Calculated properties

the 180° domain wall on (21-30) in wurtzite MgSe, an IDB* with a kink every 2½ cells, whose step moves those kinks, at +3% biaxial strain across the polar axis / r²SCAN+rVV10 / mean Mg bond length inside a domain: 2.597 angstrom / average magnesium bond length at the domain wall: 2.598 angstrom / mean magnesium bond length at the transition state of the moving domain wall: 2.615 angstrom
amorphous In-Ga-Zn oxide (In:Ga:Zn = 2:1:2), In atom (neighbours O at 2.10, 2.12, 2.13, 2.20, 2.21 and 2.60 Å; nearest metal Ga at 2.92 Å; 4.95 Å from the defect) at an O vacancy (charge +1; the missing O was bonded to 1 In, 1 Ga and 1 Zn; nearest metals Ga at 1.9 Å, Zn at 2.1 Å, Zn at 2.6 Å, In at 3.0 Å and Ga at 3.7 Å) / HSE06 on r²SCAN geometries (remark: not checked against measurements; a learned potential made the glass; this method's Ga and In couplings were 30 to 70% too small in two measured radicals; the isotropic part lacks core polarization; this form is never the stable one in HSE06) / a_iso(¹¹⁵In): 99.0 MHz / ¹¹⁵In A-tensor principal value (smallest by absolute value): 93.0 MHz / intermediate-magnitude principal value of the ¹¹⁵In hyperfine tensor: 93.0 MHz / ¹¹⁵In hyperfine interaction along the principal axis of strongest coupling: 112 MHz